Simulation summary

At the DD-PBE0 on HSE06 geometries level, interstitial Ti in monoclinic HfO2 (P21/c) (charge -1, spin 1/2, about C1 symmetry, nucleus: O with 4 Hf at 2.12 to 2.24 Å, 4.53 Å from the atom with the most spin) (remark: the sign means little, as η is near 1) shows a ¹⁷O CQ of -0.54 MHz.
At the r2SCAN on HSE06 geometries level, the C(Si)–O(i) center in α-quartz silicon dioxide (charge -1, spin 1/2, about C1 symmetry, nucleus: O with 1 C at 1.32 Å and 1 Si at 1.84 Å, part of the defect, 2.17 Å from the atom with the most spin) (remark: this charge is never the stable one) shows a ¹⁷O CQ of -9.73 MHz and a net unpaired spin inside the atomic Voronoi polyhedron of 0.166 electrons.